DFT results

Formula & Theory & Remark & Decadic logarithm of the forward rate coefficient in s⁻¹ at 200 °C & Decadic logarithm of the forward rate coefficient in s⁻¹ at 300 °C & Decadic logarithm of the forward rate coefficient in s⁻¹ at 400 °C & log10 k$_b$ (s⁻¹ per site, unit coverages) at 300 °C & log10 γ at 300 °C, γ = reaction probability per gas-surface collision \\
\hline
*HCHO → *CH$_2$ + *O over Mo(321) & harmonic transition-state theory on rev-vdW-DF2 & this method missed its lab check on barriers & 11.1 & 11.5 & 11.7 & -1.1 & 0.0 \\